Calculations on an O atom (bonded to 3 In and 1 Zn; 2.61 Å from the defect) at an O vacancy holding two H (charge 0; as two H on metals; the missing O was bonded to 2 In, 1 Ga and 1 Zn; nearest metals Ga at 2.1 Å, In at 2.2 Å, Zn at 2.3 Å, In at 2.5 Å and Zn at 3.2 Å) in amorphous-phase InGaZnO4 with r2SCAN (remark: such values missed their lab check; a learned potential made the glass; the sign means little, as η is near 1) yield an electric quadrupole coupling constant C_Q of the O-17 nucleus of 1.28 MHz and an asymmetry parameter η of the electric field gradient tensor of 0.92.